Computed values

1. α-AlF3(11-20) surface, reaction Al* + F* + SiBr4(g) → AlBr* + SiFBr3(g) at a top Al atom (originally bonded to 5 F), A = 1.39 nm² per surface cell: r²SCAN+rVV10 (remark: not checked against measurements) ΔE of ligand uptake -0.28 eV